DFT results

formula	symmetry	system	functional	remark	result
RhPt2Zn	Cmmm	Co substituting for Rh, 1 in 8	BEEF-vdW	-	mean density of states in a window of roughly ±0.4 eV centred on EF 0.793 states/eV per atom; electron spin polarization in an energy window around EF -6.00 %; total spin magnetic moment of the cell 1.218 μB; largest on-site spin moment 1.687 μB
Hf4NO	P21/c	-	HISS	-	mean density of states in a window of roughly ±0.4 eV centred on EF 0.308 states/eV per atom
Nb10Ga6C	P-31m	titanium incorporated on the niobium sublattice (site 1 of 3), sublattice concentration 1/30	DFT (PBEsol)	-	mean density of states in a window of roughly ±0.4 eV centred on EF 0.588 states/eV per atom
Hf2Fe3Pt	P63/mmc	Ni substituting for Fe, 1 in 18	DFT (PBEsol)	doubtful	mean density of states in a window of roughly ±0.4 eV centred on EF 0.975 states/eV per atom; electron spin polarization in an energy window around EF 1.84 %; total spin magnetic moment of the cell 1.392 μB; largest on-site spin moment 1.630 μB
Hf3Zr2CN4	C2/m	lead incorporated on the zirconium sublattice, sublattice concentration 1/6	DFT (LDA)	-	mean density of states in a window of roughly ±0.4 eV centred on EF 0.277 states/eV per atom
IrGa4Al	I4/mcm	Sn substituting for Ga, 1 in 16	hybrid DFT (HSE06)	doubtful	mean density of states in a window of roughly ±0.4 eV centred on EF 0.240 states/eV per atom
Zr2N2Te	P-3m1	neutral missing tellurium atom, 30-atom host supercell	SCAN	-	mean density of states in a window of roughly ±0.4 eV centred on EF 0.189 states/eV per atom
Ca3Mg2Al	P2/m	neutral Mg vacancy (next to 8 Ca and 6 Mg), 48-atom cell	rev-vdW-DF2	-	mean density of states in a window of roughly ±0.4 eV centred on EF 0.665 states/eV per atom
Hf4Co7Ge6	Im-3m	-	DFT (r2SCAN)	-	mean density of states in a window of roughly ±0.4 eV centred on EF 0.486 states/eV per atom
HfIn2	P4/mmm	neutral missing hafnium atom, 24-atom host supercell	hybrid DFT (HSE06)	-	mean density of states in a window of roughly ±0.4 eV centred on EF 0.583 states/eV per atom
CaPt3B	P-6m2	gallium incorporated on the boron sublattice, sublattice concentration 1/6	hybrid DFT (HSE06)	-	mean density of states in a window of roughly ±0.4 eV centred on EF 0.167 states/eV per atom
ZrSi2	C2/c	lead incorporated on the silicon sublattice (next to 4 Si and 4 Zr), sublattice concentration 1/20	hybrid DFT (HSE06)	-	mean density of states in a window of roughly ±0.4 eV centred on EF 0.229 states/eV per atom
Mn3AuN	Pm-3m	neutral N vacancy, 35-atom cell	DFT (r2SCAN)	not the ground state	mean density of states in a window of roughly ±0.4 eV centred on EF 0.309 states/eV per atom; electron spin polarization in an energy window around EF -16.91 %; total spin magnetic moment of the cell 77.93 μB; largest on-site spin moment 3.692 μB
Li9SiGe2	Immm	-	DFT (r2SCAN)	-	mean density of states in a window of roughly ±0.4 eV centred on EF 0.319 states/eV per atom; energy of mixing ΔE_mix (reference states: Li3Ge and Li3Si, both in space group Fm-3m) -0.061 meV atom⁻¹
LaAg4Zn8	C2/m	-	HISS	-	mean density of states in a window of roughly ±0.4 eV centred on EF 0.390 states/eV per atom
Sc3CuO	Cmcm	neutral missing copper atom, 30-atom host supercell	HSE12	-	mean density of states in a window of roughly ±0.4 eV centred on EF 0.493 states/eV per atom
HfCoSi	Pnma	gold incorporated on the cobalt sublattice, sublattice concentration 1/8	r²SCAN+rVV10	-	mean density of states in a window of roughly ±0.4 eV centred on EF 0.621 states/eV per atom
Ti5TaSb2	P-4m2	-	mBEEF	-	mean density of states in a window of roughly ±0.4 eV centred on EF 1.317 states/eV per atom
L1₁-ordered PtCu	-	tin incorporated on the platinum sublattice, with 12.5% tin	DFT (r2SCAN)	-	mean density of states in a window of roughly ±0.4 eV centred on EF 0.360 states/eV per atom
Mg2LaCo9	R-3m	-	AM05	-	mean density of states in a window of roughly ±0.4 eV centred on EF 1.269 states/eV per atom; electron spin polarization in an energy window around EF -63.39 %; largest on-site spin moment 1.436 μB
Pt2CuAl	P4/mmm	-	optB88-vdW	-	mean density of states in a window of roughly ±0.4 eV centred on EF 0.220 states/eV per atom
MgYSn2	I4/mmm	neutral Sn interstitial, 36-atom cell	DFT (PBEsol)	-	mean density of states in a window of roughly ±0.4 eV centred on EF 0.452 states/eV per atom
La3Y2Se6	C2/m	sulfur incorporated on the selenium sublattice (next to 3 Y), sublattice concentration 1/18	r²SCAN+SOC	-	mean density of states in a window of roughly ±0.4 eV centred on EF 0.328 states/eV per atom
Si3CGe2	P3m1	-	DFT (r2SCAN)	-	mean density of states in a window of roughly ±0.4 eV centred on EF 0.100 states/eV per atom